{"compound": "CaCd₂AsP", "space_group": "P2/m", "method": "HSEsol", "net magnetic moment μ [μB/atom]": 0.0}
{"compound": "AcBiFe₂O₆", "space_group": "Imm2", "method": "r²SCAN+U", "net magnetic moment μ [μB/atom]": 0.0}